First-principles data

ZrMn2As2 (I4/mmm) by GGA-PBEsol => near-Fermi-level density of states (DOS, window half-width ≈ 0.2 eV) 0.676 states/eV per atom, spin polarization near the Fermi level -20.01 %, Voigt–Reuss–Hill shear modulus 21.28 GPa, aggregate Young's modulus Y (VRH) 60.76 GPa, c11 204.4 GPa, c12 157.3 GPa
YPtAs (P-6m2) by rSCAN => near-Fermi-level density of states (DOS, window half-width ≈ 0.2 eV) 0.360 states/eV per atom, ⟨v_F⟩ 5.452 10⁵ m/s